At the r²SCAN level, the 180° domain wall on (11-20) in wurtzite AgI (the armchair inversion boundary, at +3% biaxial strain across the polar axis) (remark: not checked against measurements) shows a domain wall energy per unit area of 29.8 mJ/m², an areal energy barrier for rigid domain-wall motion by one step of 18.8 mJ/m² and a difference in polarization between the domains on either side of the wall of 37.0 μC cm⁻². At the rev-vdW-DF2 level, the surface reaction CCH2CHC(ads) + O(ads) → CCHCHC(ads) + OH(ads) on Ru(0001) (remark: not checked against measurements) shows a ΔE of reaction with adsorbates at infinite separation of 0.32 eV. At the r²SCAN level, amorphous indium gallium oxide (In:Ga = 2:1 in atomic ratio) with interstitial hydrogen (charge state -1, OH group bound to Ga (1.87 Å) and In (2.16 Å) through O, H···O distance to the next O 1.72 Å) (remark: a learned potential made the glass; this method's wavenumbers just missed their lab check) shows a harmonic wavenumber of the O–H stretching mode of 3137 cm-1, an O–H distance of 0.994 angstrom and a Bader charge of H of 0.63 e. At the r²SCAN level, the tungsten–vacancy complex (W_In–v_In) in IGZO in P2/m, #10 (cation-ordered phase, lowest-total-energy configuration at each defect charge) (remark: the supercell may bias an open shell's anisotropy; not checked against measurements) shows a lowest principal value of the defect elastic dipole, q = -1, Fermi energy at the valence-band maximum (expansion positive) of -6.7 eV, a second-largest principal value of the elastic dipole tensor Pij at q = -1 with the Fermi level at the valence band edge (positive sign for expansion) of -5.9 eV and a largest eigenvalue of the defect force-dipole tensor at charge -1, with the Fermi level at the valence band edge (positive when the defect expands the lattice) of -0.5 eV. According to RPBE//rev-vdW-DF2, SiI3N(CH3)2 on Si-terminated h-MoSi2(10-11) (remark: the same calculation in rev-vdW-DF2 missed its lab check) has an energy of adsorption (negative = exothermic) of 0.30 eV and a formation energy, gas references CH4, NH3, SiH4, HI and H2 of 0.52 eV. According to r²SCAN, a Zn atom (bonded to 5 O; 3.89 Å from the defect) at an O vacancy holding one H (charge +1; as H on metal; the missing O was bonded to 1 In, 1 Ga and 1 Zn; nearest metals Ga at 1.8 Å, In at 2.0 Å, Zn at 2.8 Å, In at 3.4 Å and Zn at 3.7 Å) in amorphous phase of In-Ga-Zn-O with 5:1:6 cation stoichiometry (remark: such values missed their lab check; a learned potential made the glass) has a ⁶⁷Zn NMR quadrupolar coupling parameter C_Q of -13.0 MHz and an EFG asymmetry parameter η of 0.33. At the r²SCAN+rVV10 level, the reaction [C5H7O2]* + HfCp2Me2 → Me* + [C5H7O2]Hf(C5H5)2Me* (HfCp2Me2 = bis(cyclopentadienyl)dimethylhafnium) at a full inhibitor layer of acetylacetone (enol) (bound by Hacac → C5H7O2* + ½ H2; 2.7 per nm²) on bare W(110) (1.48 nm² cell) (remark: an unconfirmed saddle) shows a length of the reacting Hf–O bond in the transition-state structure of 2.24 angstrom, a length of the reacting Hf–C bond in the transition-state structure of 2.72 angstrom and a length of the reacting C–W bond in the transition-state structure of 3.04 angstrom. According to harmonic transition-state theory on RPBE//rev-vdW-DF2, the reaction Al(C2H5)3Cl* → Al(C2H5)2Cl* + C2H5* on Al/Ir-terminated IrAl(110) (remark: a bond is so stretched that an adsorbate may be little more than its pieces; the barrier may be far too high, as the path may not begin at the reactant's lowest pose; the path may not begin at the reactant's pose; no saddle was found on the path) has a base-10 logarithm of the forward reaction rate constant in s⁻¹ at 200 °C of 11.5, a base-10 logarithm of the forward reaction rate constant in s⁻¹ at 300 °C of 11.9 and a base-10 logarithm of the forward reaction rate constant in s⁻¹ at 400 °C of 12.3. According to harmonic transition-state theory on rev-vdW-DF2, the reaction Al(N(CH3)2)(EtCp)* → Al(EtCp)* + N(CH3)2* on Al/Co-terminated CoAl(110) (remark: this method missed its lab check on barriers) has a base-10 logarithm of the forward reaction rate constant in s⁻¹ at 200 °C of 3.2, a base-10 logarithm of the forward reaction rate constant in s⁻¹ at 300 °C of 5.0, a base-10 logarithm of the forward reaction rate constant in s⁻¹ at 400 °C of 6.2 and a log10 of the backward rate constant in site⁻¹ s⁻¹ at 300 °C and unit coverages of 6.2. At the HSE level, an O atom (bonded to 1 Al at 1.75 Å and 2 Hf at 2.10 to 2.13 Å; at the interface) in a stack of interface model of orthorhombic HfO2(100) on a-Al2O3 (remark: one small model of the interface) shows a net charge on O from ground-state IAO population analysis of -0.82 e. According to r²SCAN+rVV10, Y/Cl co-substituted rutile TiO2 (2 Ti-site Y and 2 O-site Cl per 8 f.u.) (lowest arrangement found, stress-free, space group Imma) (remark: not checked against measurements) has an ECN of Y of 5.7, a maximum atomic displacement of Y relative to its ideal position of 0.00 angstrom, a maximum atomic displacement of O relative to its ideal position of 0.31 angstrom and a maximum atomic displacement of Cl relative to its ideal position of 0.17 angstrom. At the ωB97M-V//ωB97X-D3(BJ) level, the gas-phase dissociation AlPhCl⁺ → AlCl + Ph⁺ (remark: not checked against measurements) shows a dissociation energy (T = 0 K) of 3.14 eV. At the r²SCAN level, hafnium replacing silicon (Hf_Si) in alpha-quartz silicon dioxide (remark: the spin is unsure) shows a number of unpaired electrons per defect of charge +1 of 1, a number of unpaired electrons per defect of charge 0 of 0.0 and a number of unpaired electrons per defect of charge -2 of 0.0. According to r²SCAN+rVV10, Pbcn-phase HfO2 with Ba substituting 3.12% of the cations, compensated by O vacancies at 1.56% of O sites (film constrained in plane to the (111) net of the polar phase, biaxially strained by +3%, own lowest-energy orientation, alloy modeled by one Hf31BaO63 SQS) has an average AIM (Bader) charge of Ba of 1.55 e, an average AIM (Bader) charge of Hf of 2.73 e and an average AIM (Bader) charge of O of -1.37 e. According to ωB97M-V//ωB97X-D3(BJ), the gas-phase reaction H2O + Si(OCH3)(OSiH3)3 → Si(OH)(OSiH3)3 + CH3OH (second reactant: a molecular model of a methoxy group; surface modeled: silica) (remark: not checked against measurements) has a H(products) − H(reactants) at 298 K of 5.6 kJ/mol, a ΔG of reaction at 100 °C and 1 bar of -0.8 kJ/mol, a ΔG of reaction at 200 °C and 1 bar of -3.1 kJ/mol, a ΔG of reaction at 300 °C and 1 bar of -5.4 kJ/mol and a ΔG of reaction at 400 °C and 1 bar of -7.9 kJ/mol. At the optB88-vdW//r²SCAN+rVV10 level, the reaction C11H19O2* + H2O → Hthd + OH* at a full inhibitor layer of 2,2,6,6-tetramethyl-3,5-heptanedione (enol) (bound by Hthd → C11H19O2* + ½ H2; 1.3 per nm²) on clean (111) surface of copper (cell footprint 1.48 nm²) (remark: r2SCAN+rVV10 missed its lab check on layers' densities and losses; includes a rearrangement of the surface) shows a ΔE‡ (from the adsorbed state) of 0.40 eV.